First-principles data

According to hybrid DFT (HSE06), the Ge_Zr–Sc_Zr pair in m-zirconia (charge 0, spin 1/2, about C1 symmetry, nucleus: Zr with 7 O at 2.04 to 2.29 Å, 6.73 Å from the atom with the most spin) (remark: a lower, rearranged state exists; the isotropic part is numerically unsure by about 3 MHz; the isotropic part lacks core polarization) has an isotropic ⁹¹Zr HFCC of -1.09 MHz.